First-principles data

| formula | system | method | remark | result |
|---|---|---|---|---|
| a regular Si-Si bond with added N near the interface of SiO2 on Si0.75Ge0.25(001) strained to Si | 1.6 Å into the Si0.75Ge0.25 from interface 1 | TASK | one site in one model; a metastable level in HSE06; its rebonding leaves an atom further out short of a bond; the same calculation in HSE06 missed its lab check | transition level above valence band of Si0.75Ge0.25 (0/-1) 0.30 eV |
| Ni on Si's site near the interface of pseudomorphic Si0.75Ge0.25 on Si(001) | in Si0.75Ge0.25, 2.1 Å from interface 1, bonded to 4 Si atoms | HSE06 | one site in one model; one charge is only metastable | transition level above valence band of Si0.75Ge0.25 (+1/0) -0.18 eV; transition level below conduction band of Si0.75Ge0.25 (+1/0) 1.10 eV; transition level above valence band of Si (+1/0) 0.08 eV; transition level below conduction band of Si (+1/0) 1.05 eV |